[r2SCAN+rVV10] CsHPo (Amm2): formation energy = -0.63 eV/atom
[r2SCAN+rVV10] Tl2Cu(SeO3)2 (C2/m): formation energy = -0.85 eV/atom
[r²SCAN] Cs2NaSbF6 (R-3m): formation energy = -2.77 eV/atom
[r2SCAN+U] K2NaVOF5 (I4mm): formation energy = -3.06 eV/atom
[r²SCAN] TiPd5In2 (I4/mmm): formation energy = -0.56 eV/atom
[r²SCAN] Y6Mg23Ru (Fm-3m): formation energy = -0.11 eV/atom
[r²SCAN] BaZnAm2S5 (I4/mcm): formation energy = -1.85 eV/atom
[r²SCAN] KBiHg2F8 (Pmmm): formation energy = -2.17 eV/atom
[r²SCAN] Y2TaCo2 (Immm): formation energy = -0.03 eV/atom
[r²SCAN] W3CrB2 (Fmm2): formation energy = -0.23 eV/atom
[r²SCAN] Sr2Pd3PtSi4 (P-4m2): formation energy = -0.79 eV/atom
[r²SCAN] LaY2In9 (P4/mmm): formation energy = -0.55 eV/atom